First-principles data

Task: estimate the EV93 result for MgSiO3 [P21/c, monoclinic] (under biaxial strain of +2% in the (100) plane).
Answer: computed minimum direct energy gap 5.466 eV
In the lab, unstrained MgSiO3 (enstatite, Pbca) shows a band gap of 8.8 eV (300 K, normal-incidence specular reflectance).

Q: What does r²SCAN give for C18H16N2O4 [P-1, triclinic] (ε_biax = -3% in the (100) plane, all other strains zero)?
A: The computed minimum direct energy gap is 2.858 eV.

Q: What does LAK give for LiHTe [Pmc21, orthorhombic] (ε_biax = +2.25% in the (100) plane, all other strains zero)?
A: The computed minimum direct energy gap is 2.460 eV.

Task: estimate the HSEsol result for orthorhombic BeSiN2 (under biaxial strain of +1.5% in the (001) plane).
Answer: computed minimum direct energy gap 6.598 eV

Task: estimate the HSE06+D3 result for Zr2Sn2S5Se3 [P3m1] (at 4 GPa).
Answer: computed minimum direct energy gap 1.874 eV

Task: estimate the HSE06+D3 result for Hf2ZrSn2Se10 [P-3m1] (+2% biaxial strain in the (0001) plane).
Answer: computed minimum direct energy gap 1.808 eV, E_strained − E_unstrained 8.394 meV/atom and mean in-plane stress (negative in compression) 2.530 GPa

Q: What does HSE give for BaLaCuS2Te [Cmcm, orthorhombic]?
A: The computed minimum direct energy gap is 1.655 eV.

Q: What does evGW0@r²SCAN give for AgBC4N4 [P-43m, cubic]?
A: The computed minimum direct energy gap is 7.951 eV and the median energy of optical excitations is 12.01 eV.

Task: estimate the LDA result for CsKIn2F6 [R3, rhombohedral] (under biaxial strain of +2.4% in the (10-10) plane).
Answer: computed minimum direct energy gap 3.271 eV

Task: estimate the HSE result for Ga2B2P3Sb [R3m, rhombohedral] (under biaxial strain of +3% in the (0001) plane).
Answer: computed minimum direct energy gap 0.991 eV, directional harmonic mean hole mass ⟨1/m_h*⟩⁻¹ 0.231 m_e, E_strained − E_unstrained 22.35 meV/atom and mean in-plane stress (negative in compression) 6.443 GPa

Q: What does WC give for Li2CdSi [F-43m, cubic] (remark: doubtful: the gap is so narrow that the bands may be crossed or inverted)?
A: The computed minimum direct energy gap is 0.636 eV.

Q: What does r²SCAN+rVV10 give for Hf2Zr2SSe7 [P3m1, trigonal] (under biaxial strain of -1.5% in the (0001) plane)?
A: The computed minimum direct energy gap is 1.329 eV.

Task: estimate the rVV10 result for C6H4FN3 [Fdd2, orthorhombic].
Answer: computed minimum direct energy gap 3.147 eV

Q: What does r²SCAN0 give for CaIn2SiO6 [Cc, monoclinic] (ε_biax = -3.6% in the (001) plane, all other strains zero)?
A: The computed minimum direct energy gap is 5.189 eV.

Q: What does GGA-PBEsol give for PbAgTeF [P4/nmm, tetragonal]?
A: The computed minimum direct energy gap is 1.409 eV.

Q: What does r²SCAN-L give for CO2 [P42/mnm, tetragonal]?
A: The computed minimum direct energy gap is 7.177 eV.